Calculated properties

* MnAl3 in I4/mmm: r2SCAN E_f -0.22 eV atom⁻¹; vs observed: MnAl3 (phase not stated): formation enthalpy -15.3 kcal/mol (298 K)
* GeI4 in P21/c: a fit to the RPA's screening (on r2SCAN's bands) range-separation parameter μ 1.13 Å⁻¹
* germanium diselenide in #43: r2SCAN+rVV10 elastic shear modulus 13 GPa, Young's modulus of elasticity 32 GPa; vs observed: GeSe2 (amorphous): shear modulus 10 GPa, Young's modulus 27.5 GPa
* α-zinc pyrovanadate: r2SCANh calculated VBM–CBM gap 3.77 eV
* MgZnTeSe in R3m: r2SCAN+rVV10 calculated direct band gap 2.17 eV
* Cd4BeTe5 in I-4, carriers: electrons: a model fitted to full electron-phonon transport (PBEsol, on bands fitted to HSE06's, with spin-orbit coupling) maximum n-type power factor (direction-averaged, from a model fitted to full matrix elements) 8.5 μW/(cm K²)
* Be15GaSn16P32 in #81: r2SCAN calculated VBM–CBM gap 0.00 eV
* NiAsO3 in #162: r2SCAN+U+rVV10 B_0 107 GPa
* Cu2CdGeSe3S in Cm, (001) surface: HSE06, as a correction to r2SCAN HSE06 electron affinity 4.30 eV, IP (HSE06, most stable facet) 5.38 eV
* PbZrO3 in Pbam: HSE06 smallest vertical energy difference, up to 5 eV, between the electron band and the next band near the conduction band edge in HSE06 0.00 eV
* BeCdSn2As4 in #82: HSE06 with spin-orbit coupling calculated VBM–CBM gap 0.71 eV
* Pb8Zr4Ti3SiO24 in I4mm: r2SCANh E_f -2.56 eV atom⁻¹
* Ta2GeC in P63/mmc: r2SCAN E_f -0.54 eV atom⁻¹
* YCoSi2 in #63, (110) facet, non-spin-polarized: r2SCAN surface formation energy 1.65 J/m2
* Ti2InN MAX phase, (10-10) facet: r2SCAN energy of hydrogen adsorption with the regularized-restored SCAN (r²SCAN) functional -0.551 eV
* Pd5B in #14: r2SCAN volume per atom 13.8 Å³/atom